Computed values

formula & system & method & remark & intrinsic coercive field from the maximum slope of the switching path, forward [MV/cm] & intrinsic coercive field for backward switching, from the steepest slope of the energy path [MV/cm] \\
\hline
polar orthorhombic Hf$_{0.75}$Zr$_{0.25}$O$_2$ (space group 29) with cation-site Sc at 6.25% and compensating O vacancies on 1.56% of the O sublattice & σ = 0, one Hf$_{23}$Zr$_7$Sc$_2$O$_{63}$ SQS supercell, coherent polarization reversal with polar/spacer layer exchange & r2SCAN & the same calculation in r2SCAN+rVV10 missed its lab check; another path to the same state is lower; real films switch at far lower fields & 14.5 & 13.4 \\
Pca2₁ Hf$_{0.5}$Zr$_{0.5}$O$_2$ with 6.25% Al on cation sites and 3.12% F on anion sites & stress-free, single Hf$_{15}$Zr$_{15}$Al$_2$O$_{62}$F$_2$ special quasirandom structure, collective polarization reversal through the Pbcm intermediate with oxygen crossing the cation planes & r2SCAN & the same calculation in r2SCAN+rVV10 missed its lab check; real films switch at far lower fields & 15.6 & 15.6 \\